Computed values

crystal & space group & system & method & remark & result \\
\hline
Ni$_{6}$PdCo$_{2}$ & C2/m & (001) facet, 21.3 Å film & HSE & doubtful: it includes the strain energy of another functional's geometry & surface energy per unit area 1.96 J m-2 \\
In$_{4}$CuPt$_{2}$ & R$\bar{3}$m & (11$\bar{2}$0) facet, 6.4 Å film & r²SCAN+SOC & - & N(E) within ~0.2 eV of E$_{F}$ 0.493 states/eV per atom \\
VHfBr$_{6}$ & P$\bar{3}$1m & - & PBEsol+SOC & - & largest local magnetic moment (spin contribution) 2.464 Bohr magnetons; maximum magnitude of the site-projected orbital moment 0.014 Bohr magnetons \\
Zr$_{3}$MgN$_{4}$ & I4/mmm & - & MACE-MPA-0 (machine-learned potential) & - & VRH shear modulus G 134.1 GPa; Young's modulus (Voigt–Reuss–Hill average) 331.4 GPa; C$_{11}$ 400.4 GPa; C$_{12}$ 120.5 GPa; C$_{13}$ 114.4 GPa; C$_{33}$ 380.1 GPa \\
IrCs$_{3}$F$_{6}$ & C2/m & - & GGA-PBEsol & - & cell volume per atom 21.1 Å³/atom \\
MgV2O6 & C2/m & Se substituting for O (5-fold site), 1 in 36 & r²SCAN0 & - & calculated maximum gap around the Fermi energy 3.623 eV; calculated electronic gap between occupied and empty levels 3.623 eV \\
NbMo$_{2}$TiSe$_{8}$ & Pmm2 & - & DFT-LDA & - & N(E) within ~0.4 eV of E$_{F}$ 0.611 states/eV per atom \\
ordered BaCu$_{2}$As$_{0.5}$Sb$_{1.5}$ & C222 & Cd$_\text{Sb}$ (4-fold site), 1 in 9 & OFR2 & doubtful: it includes the strain energy of another functional's geometry & energy of substitution 0.61 eV \\
GaInO$_{3}$ & Cmc2$_{1}$ & - & HSE06+D3(BJ) & - & strong-absorption onset (α = 10 μm⁻¹) 4.503 eV; 589 nm reflectivity 9.739 %; 589 nm refractive index 1.907; imaginary part of the refractive index at 589 nm 0.000; 193 nm refractive index 2.059; imaginary part of the refractive index at 193 nm 0.395 \\
Ag2Ge4As5P & P1 & - & r²SCAN & - & cell volume per atom 23.3 Å³/atom \\
CuNiCo$_{4}$ & P3m1 & (11$\bar{2}$0) facet, 7.4 Å film & GGA-PBEsol & - & work function φ 4.51 eV \\
Ba5Sr4Ca4 & P-1 & Mg substituting for Sr, 1 in 8 & HSE & - & N(E) within ~0.4 eV of E$_{F}$ 1.123 states/eV per atom \\
orthorhombic SrSnO3 & Pnma & (001) surface, 5.7 Å film & rigid-ion Morse (force field) & doubtful & surface energy per unit area 1.56 J m-2 \\
Al$_{3}$Sc$_{2}$La & P4/mmm & (110) facet, 12.2 Å film & mBEEF & - & calculated band gap 0.00 eV \\
ordered In$_{2}$Al$_{1.5}$Ga$_{0.5}$NAs$_{3}$ & Cm & - & GGA-PBEsol & - & enthalpy of formation -0.26 eV per atom \\
RbMnO$_{4}$ (rubidium permanganate) & Pnma & (001) facet, 7.6 Å film & GGA-PBEsol & - & ionisation energy 7.48 eV \\